compound, space group, case, method, calculated largest energy gap near the Fermi level [eV], calculated ε(lowest unoccupied) − ε(highest occupied) [eV]
AlPS3Se, "P1, triclinic", -, M06-HF, 8.400, 8.400
As8Ga5In3, "P1, triclinic", "point defect v_As^{0} (site 7 of 8), 32-atom cell", HSE06, 0.425, 0.000